First-principles data

MgAgCl3 (P-31m) | HSEsol | calculated energy band gap 4.49 eV
Ba2CaAl (P4/mmm) | HSE06 hybrid DFT | calculated energy band gap 0.00 eV
KAuS (Pnma) | vdW-DF-cx | calculated energy band gap 2.10 eV
PbTi2O5 (Pmmn), at 1.5 GPa | HSE06 hybrid DFT | calculated energy band gap 3.52 eV